Ga2MoO6 (P42/mnm, No. 136) was studied in the study of doping limits (r²SCAN, against HSE06's band edges), where its upper limit of the Fermi level under n-type doping, measured down from the CBM equals -0.47 eV, its p-type pinning energy relative to the VBM equals 1.85 eV and its minimum of the electron and hole doping limits equals -0.47 eV.